Simulation summary

DFT-r2SCAN run on Sc3Cu2Ga (No. 164) finished: atomic volume = 18 Å3/atom